DFT results

Crystal  Symmetry  Case  Theory  Remark  Volume [Å³/atom]
WMo2S6  P3m1  uniaxially strained by +1% along [11-20]  GFN1-xTB (tight binding)  doubtful: it relaxed to a cell whose proportions differ from the given one's by over 8%  17.4